compound	symmetry	case	functional	remark	result	experiment
LaZrCu2Sb2	P-3m1	-	r2SCAN meta-GGA	doubtful: the average over energy may be far from the value at the Fermi level itself, and can even change the other way	D(E) averaged from about 0.2 eV below to about 0.2 eV above E$_{F}$ 0.413 states/eV per atom	-
ScGa$_{2}$Al$_{3}$	P-4m2	-	DFT (PBEsol)	-	atomic volume 17.7 Å^3/atom	-
antiperovskite Ti$_{3}$AlC	-	+2.4% biaxial strain parallel to (001)	TPSS	-	D(E) averaged from about 0.2 eV below to about 0.2 eV above E$_{F}$ 0.665 states/eV per atom; total energy per atom referenced to zero strain 16.80 meV per atom; average in-plane stress (σ$_{xx}$ + σ$_{yy}$)/2 (tensile > 0) 8.060 GPa	-
CaMgAsI	R-3m	-	PET-OMat-S+D3(BJ) (machine-learned potential)	-	atomic volume 28.7 Å^3/atom	-
Ag$_{2}$HgSnS$_{3}$Se	Cm	uniaxial strain ∥ [010]: +1%	r2SCAN meta-GGA	-	total energy per atom referenced to zero strain 0.324 meV per atom; σ$_{uniaxial}$ (tensile > 0) 0.411 GPa	-
Hf$_{4}$C	Pm-3m	-	DFT-LDA	without LO-TO splitting	top zone-centre optical mode 546 1/cm	-
ordered Sn$_{0.5}$Ge$_{1.5}$C	Cm	under 8 GPa	DFT (PBEsol)	without LO-TO splitting	top zone-centre optical mode 1064 1/cm	-
Ag$_{5}$Pd	P-62m	-	r2SCAN meta-GGA	-	D(E) averaged from about 0.2 eV below to about 0.2 eV above E$_{F}$ 0.263 states/eV per atom	-
MgZnSn$_{2}$As$_{4}$	I-4	-	LC-ωPBE	-	atomic volume 25.2 Å^3/atom	-
Ru$_{2}$CoAl$_{3}$	P4/mmm	-	OFR2	-	atomic volume 12.6 Å^3/atom	-
Na4H2O2BrCl	Pm	-2% uniaxial strain along [010]	DFT-LDA	-	total energy per atom referenced to zero strain 1.273 meV per atom; σ$_{uniaxial}$ (tensile > 0) -1.408 GPa	-
ordered Ta$_{0.25}$Nb$_{0.75}$Mo	Pmmm	uniaxial strain ∥ [010]: -0.8%	DFT (PBEsol)	-	lowest zone-center optical phonon frequency (negative if imaginary) 91.00 1/cm	-
ScRhPtAu	Pmmm	-	DFT (PBEsol)	-	bulk modulus 198 GPa	-
cubic BAs	-	+1.12% shear deformation between [110] and [001]	r2SCAN meta-GGA	-	calculated direct band gap 3.300 eV	unstrained BAs (F-43m): smallest direct gap = 4.12 eV (298 K, ellipsometry)
Ba2SnPbO6	C2/m	+1% uniaxial strain along [100]	r2SCAN meta-GGA	without LO-TO splitting	top zone-centre optical mode 686 1/cm	-
Zr$_{4}$CN$_{3}$	Cmmm	-	HSE06 hybrid DFT	doubtful: it includes the strain energy of another functional's geometry	enthalpy of formation -1.72 eV per atom	-